Ga2Al5As2Sb5 (R3m, no. 160), neutral antisite Al on the Sb sublattice (Al_Sb) (site 2 of 5), 42-atom simulation cell by DFT-r2SCAN => mean outward relaxation of the nearest neighbours around the defect -0.066 Å, displacement d_max of the most displaced host atom 0.104 Å
AgSbSe3 (C2/m, no. 12), neutral antisite Se on the Ag sublattice (Se_Ag), 30-site supercell, all Δμ = 0 relative to the elemental phases by PET-OMat-S (machine-learned potential) => E_f 0.67 eV
Mn2Pd3(001) (I4/mmm, no. 139), film thickness 15.5 Å by DFT (LDA) (remark: not the ground state) => magnetic moment 1.78 μB per atom
TiSn4Se10 (C2/m, no. 12), 2D form, 2-layer slab by HISS (remark: doubtful: this k-mesh is coarse for a metal) => electron affinity (EA) 5.54 eV
Ga5AlN4P2 (R3, no. 146), neutral antisite Al on the Ga sublattice (Al_Ga) (next to 4 N), 24-atom simulation cell by DFT-HSE06 => computed maximum gap around the Fermi energy 1.527 eV, computed energy gap between occupied and unoccupied states 1.527 eV
Ba2CaUO6 (P2_1/c, no. 14), neutral U vacancy (V_U), 40-atom simulation cell by DFT-HSE06 (remark: doubtful) => computed maximum gap around the Fermi energy 2.318 eV
Ti2Ta2C3 (P-1), Sn substituting for Ta, 1 in 8 by DFT-PBEsol => density of states within about 0.4 eV of the Fermi energy 0.341 states/eV per atom
InAl3As2Sb2 (R3m) by DFT-PBEsol => elastic stiffness constant C13 31.90 GPa, elastic stiffness constant C33 111.0 GPa, elastic stiffness constant C44 26.65 GPa, ν (Hill average) 0.277, empirical-model Hv 4.560 GPa, longitudinal acoustic velocity (polycrystalline average) 4.671 km/s
HfWO5 (Pm), neutral O vacancy (site 5 of 10), 28-atom cell by DFT-r2SCAN (remark: doubtful: the moment doesn't fit the electron count, so bands are partly filled on this k-mesh) => computed maximum gap around the Fermi energy 1.506 eV, computed energy gap between occupied and unoccupied states 0.000 eV
La2Ir4GaSi3 (P-4m2), neutral Ir vacancy (site 2 of 3), 30-atom cell by r2SCAN+SOC => density of states within about 0.4 eV of the Fermi energy 0.532 states/eV per atom
beta-V2O5 (P2_1/m, no. 11), substitutional Br on the O site (Br_O) (site 5 of 5), 1 out of 20 by rVV10 (remark: doubtful: the moment doesn't fit the electron count, so bands are partly filled on this k-mesh) => net spin magnetic moment per cell 0.778 Bohr magnetons, highest spin moment of any atom 0.175 Bohr magnetons
Nb5Ru6Pt (Immm), (001) surface, 6.3 Å film by DFT-r2SCAN => specific surface energy 2.72 J m⁻²